| crystal | case | theory | remark | result |
|---|---|---|---|---|
| low-cristobalite SiO2 (101) facet terminated by single silanols at 4.9/nm² | Hf atom (in C12H29HfO4; bonded to 4 O, and to 2 O of the surface) of reacted Hf(OiPr)4 (turned into C12H29HfO4 (with H from the slab, on O)), coverage 0.61 per nm² | HSE06 ΔSCF on r²SCAN+rVV10 geometries | its lab check passed, but had no case like this; its calibration, in a metal, may not carry over; other products may be lower; less sure for a transition metal in a compound | core-level Hf 4f7/2 binding energy (from the vacuum level of the adsorbate-free surface, calibrated to one measured line) 21.47 eV |
| clean Cu(111) | Hf atom (bonded to 4 Cl, and to 4 Cu of the surface) of intact adsorbed HfCl4, coverage 1.14 per nm² | r²SCAN ΔSCF on r²SCAN+rVV10 geometries | its lab check passed, but had no case like this; its calibration, in a metal, may not carry over; less sure for a transition metal in a compound | core-level Hf 4f7/2 binding energy (from the Fermi level, calibrated to one measured line) 15.99 eV |
| hydroxylated monoclinic HfO2(-111), with 2.3 terminal OH, 2.3 bridging OH and 2.3 H2O per nm² | surface Hf atom (bonded to 6 O, and to O of the adsorbate; 1.9 Å below the adsorbate-free surface's top heavy atom) beside reacted acetic acid (split into C2H3O2 (on Hf) and H (on O)), coverage 0.76 per nm² | PBEsol ΔSCF on r²SCAN+rVV10 geometries | its lab check passed, but had no case like this; its calibration, in a metal, may not carry over; other products may be lower; less sure for a transition metal in a compound | core-level Hf 4f7/2 binding energy (from the vacuum level of the adsorbate-free surface, calibrated to one measured line) 20.67 eV |
| Mo(110) with one threefold-site O atom per two top-layer Mo atoms (2×1 periodicity) | Hf atom (bonded to 4 Br, and to 2 O of the surface) of intact adsorbed HfBr4, coverage 0.89 per nm² | PBEsol ΔSCF on r²SCAN+rVV10 geometries | its lab check passed, but had no case like this; partly dissociated, with a bond stretched by over 18%; its calibration, in a metal, may not carry over; less sure for a transition metal in a compound | core-level Hf 4f7/2 binding energy (from the Fermi level, calibrated to one measured line) 16.05 eV |
| β-Si3N4(0001) with 6.0 NH2 and 6.0 NH per nm² | Hf atom (in C2H11AlHfN3; bonded to 3 N, and to 4 N of the surface) of the adsorbed product of the step Hf-N-H* + AlMe3 → Hf-N-AlMe2* + CH4 (earlier: HfCl4 binds at N-H and loses Cl as HCl, then NH3 replaces the grafted group's Cl with NH2, releasing HCl (three times)), coverage 0.67 per nm² | HSE06 ΔSCF on r²SCAN+rVV10 geometries | its lab check passed, but had no case like this; its calibration, in a metal, may not carry over; the product may have lower forms; less sure for a transition metal in a compound | core-level Hf 4f7/2 binding energy (from the vacuum level of the adsorbate-free surface, calibrated to one measured line) 19.05 eV |
| amorphous InGaZnO4 with a surface OH density of 6.9 nm⁻² | Hf atom (bonded to 4 N, and to O of the surface) of intact adsorbed Hf(NMe2)4, coverage 0.86 per nm² | r²SCAN ΔSCF on r²SCAN+rVV10 geometries | its lab check passed, but had no case like this; one small patch, and a learned potential made the glass; the surface is metastable, as it has a lower form; its calibration, in a metal, may not carry over; less sure for a transition metal in a compound | core-level Hf 4f7/2 binding energy (from the vacuum level of the adsorbate-free surface, calibrated to one measured line) 20.23 eV |
| amorphous Ta2O5 with a surface OH density of 4.7 nm⁻² | Hf atom (in Cl2HHfO; bonded to O and 2 Cl, and to 3 O of the surface) of the adsorbed product of the step O-HfCl3* + H2O → O-HfCl2(OH)* + HCl (earlier: HfCl4 binds at O-H and loses Cl as HCl), coverage 0.79 per nm² | HSE06 ΔSCF on r²SCAN+rVV10 geometries | its lab check passed, but had no case like this; one small patch, and a learned potential made the glass; the surface is metastable, as it has a lower form; its calibration, in a metal, may not carry over; the product may have lower forms; less sure for a transition metal in a compound | core-level Hf 4f7/2 binding energy (from the vacuum level of the adsorbate-free surface, calibrated to one measured line) 21.74 eV |
| pristine MgO (100) facet | Hf atom (bonded to 4 Cl, and to O of the surface) of intact adsorbed HfCl4, coverage 0.71 per nm² | PBEsol ΔSCF on r²SCAN+rVV10 geometries | its lab check passed, but had no case like this; its calibration, in a metal, may not carry over; a bond of the surface opens; less sure, as electrons probably drifted into a level that the hole pulls down; less sure for a transition metal in a compound | core-level Hf 4f7/2 binding energy (from the vacuum level of the adsorbate-free surface, calibrated to one measured line) 21.41 eV |
| Ru(0001)-p(2×2)-O (θ = 1/4, hcp sites) | Hf atom (in C6H18HfN3; bonded to 3 N, and to O and 2 Ru of the surface) of the adsorbed product of the step Hf(NMe2)4 → Hf(NMe2)3* + NMe2*, coverage 0.99 per nm² | r²SCAN ΔSCF on r²SCAN+rVV10 geometries | its lab check passed, but had no case like this; its calibration, in a metal, may not carry over; the product may have lower forms; less sure for a transition metal in a compound | core-level Hf 4f7/2 binding energy (from the Fermi level, calibrated to one measured line) 15.09 eV |
| bare C54-TiSi2(001) | Hf atom (bonded to 4 N, and to 2 Si of the surface) of intact adsorbed Hf(NMe2)4, coverage 0.64 per nm² | r²SCAN ΔSCF on r²SCAN+rVV10 geometries | its lab check passed, but had no case like this; the thin slab distorts; the surface is metastable, as it has a lower form; its calibration, in a metal, may not carry over; less sure for a transition metal in a compound | core-level Hf 4f7/2 binding energy (from the Fermi level, calibrated to one measured line) 15.44 eV |
| amorphous Al2O3 with 7.2 OH per nm² | Hf atom (in C12H33HfN4; bonded to 4 N, and to O of the surface) of reacted Hf(NEtMe)4 (turned into C12H33HfN4 (with H from the slab, on O)), coverage 0.45 per nm² | PBEsol ΔSCF on r²SCAN+rVV10 geometries | its lab check passed, but had no case like this; one small patch, and a learned potential made the glass; the surface is metastable, as it has a lower form; its calibration, in a metal, may not carry over; other products may be lower; less sure for a transition metal in a compound | core-level Hf 4f7/2 binding energy (from the vacuum level of the adsorbate-free surface, calibrated to one measured line) 20.40 eV |
| F-covered Si(100)-p(2×1) with all dimers doubly occupied (one F per dimer Si) | Hf atom (in Cl3Hf; bonded to 3 Cl, and to 3 F of the surface) of reacted HfCl4 (split into Cl3FHf (with F from the slab, on F) and Cl (on Si)), coverage 0.85 per nm² | r²SCAN ΔSCF on r²SCAN+rVV10 geometries | its lab check passed, but had no case like this; its calibration, in a metal, may not carry over; other products may be lower; less sure for a transition metal in a compound | core-level Hf 4f7/2 binding energy (from the vacuum level of the adsorbate-free surface, calibrated to one measured line) 23.41 eV |